[PBEsol] YMgAl4 [F-43m] (remark: without LO-TO splitting): maximum zone-center phonon frequency (no LO-TO splitting) = 407 cm⁻¹
[PET-OMAD-S (machine-learned potential)] Ca3Se2S [Pm] (remark: without LO-TO splitting): maximum zone-center phonon frequency (no LO-TO splitting) = 274 cm⁻¹
[PET-OMat-S (machine-learned potential)] zirconium nickel germanide (Zr₃Ni₄Ge₄) [Immm] (remark: without LO-TO splitting): maximum zone-center phonon frequency (no LO-TO splitting) = 277 cm⁻¹
[HSE06] Mn-Ni compound MnNi₇ [Im3̄m] (remark: doubtful; without LO-TO splitting): maximum zone-center phonon frequency (no LO-TO splitting) = 309 cm⁻¹
[EAM (force field)] Mg-Pd-Ag compound MgPd₂Ag [F4̄3m] (remark: without LO-TO splitting): maximum zone-center phonon frequency (no LO-TO splitting) = 312 cm⁻¹
[MACE-MPA-0 (machine-learned potential)] barium lanthanum yttrium sulfide (Ba₈LaYS₁₀) [P4] (remark: without LO-TO splitting): maximum zone-center phonon frequency (no LO-TO splitting) = 206 cm⁻¹
[MACE-MPA-0 (machine-learned potential)] Ni-Au-In compound Ni₂AuIn [F4̄3m] (remark: without LO-TO splitting): maximum zone-center phonon frequency (no LO-TO splitting) = 165 cm⁻¹
[PET-OMat-S (machine-learned potential)] Pd-Cu-Ga compound Pd₂CuGa [P4/mmm], (001) biaxial strain, ε = -1.6% (remark: without LO-TO splitting): maximum zone-center phonon frequency (no LO-TO splitting) = 222 cm⁻¹
[PET-OMat-S (machine-learned potential)] zirconium lithium germanide (ZrLiGe) [I4/mmm] (remark: without LO-TO splitting): maximum zone-center phonon frequency (no LO-TO splitting) = 402 cm⁻¹
[PBEsol] Zn5In2S8 [I-4m2] (remark: without LO-TO splitting): maximum zone-center phonon frequency (no LO-TO splitting) = 337 cm⁻¹
[PET-OMat-S (machine-learned potential)] Mn-Pt compound Mn₃Pt₅ [P4/mmm] (remark: not the ground state; without LO-TO splitting): maximum zone-center phonon frequency (no LO-TO splitting) = 247 cm⁻¹
[PBEsol] V-Re compound V₈Re [I4/mmm] (remark: without LO-TO splitting): maximum zone-center phonon frequency (no LO-TO splitting) = 299 cm⁻¹
[PET-OMat-S (machine-learned potential)] tantalum cobalt silicide (Ta₂CoSi₂) [P4/mbm] (remark: without LO-TO splitting): maximum zone-center phonon frequency (no LO-TO splitting) = 475 cm⁻¹
[PET-MAD-S 1.6 (machine-learned potential)] rubidium sodium phosphide (RbNa₂P) [R3m] (remark: without LO-TO splitting): maximum zone-center phonon frequency (no LO-TO splitting) = 237 cm⁻¹
[HSEsol] Ti-V-Cu compound Ti₂V₃Cu [R3̄m] (remark: without LO-TO splitting): maximum zone-center phonon frequency (no LO-TO splitting) = 356 cm⁻¹
[PET-MAD-S 1.6 (machine-learned potential)] Cu₂C₂N₂SeS [Pm] (remark: without LO-TO splitting): maximum zone-center phonon frequency (no LO-TO splitting) = 2080 cm⁻¹
[MACE-MPA-0 (machine-learned potential)] lanthanum yttrium tantalum oxide (LaYTa₂O₈) [I4̄] (remark: without LO-TO splitting): maximum zone-center phonon frequency (no LO-TO splitting) = 788 cm⁻¹
[MACE-MPA-0 (machine-learned potential)] CdHf₄C₂As [P6̄m2] (remark: without LO-TO splitting): maximum zone-center phonon frequency (no LO-TO splitting) = 412 cm⁻¹
[MACE-MPA-0 (machine-learned potential)] Ba2PtNiSb2 [P-6m2] (remark: without LO-TO splitting): maximum zone-center phonon frequency (no LO-TO splitting) = 167 cm⁻¹
[r2SCAN] Sr2CdAl7 [P-4m2] (remark: without LO-TO splitting): maximum zone-center phonon frequency (no LO-TO splitting) = 368 cm⁻¹
[r²SCAN+D3(BJ)] Ga₆Te₂Se₃S [P3m1] (remark: without LO-TO splitting): maximum zone-center phonon frequency (no LO-TO splitting) = 315 cm⁻¹
[SevenNet-0 (machine-learned potential)] VNaCsF₂Br₄ [I4̄m2] (remark: without LO-TO splitting): maximum zone-center phonon frequency (no LO-TO splitting) = 634 cm⁻¹
[r2SCAN] scandium indium carbide (ScIn₃C₃) [P6₃/mmc], keeping the ScGa₃C₃ lattice (remark: without LO-TO splitting): maximum zone-center phonon frequency (no LO-TO splitting) = 893 cm⁻¹
[rVV10] COTe [R3m], +2% [112̄0] uniaxial strain, lateral dimensions fixed (remark: doubtful: the differences between the cells may be largely numerical noise or rounding; without LO-TO splitting): maximum zone-center phonon frequency (no LO-TO splitting) = 1876 cm⁻¹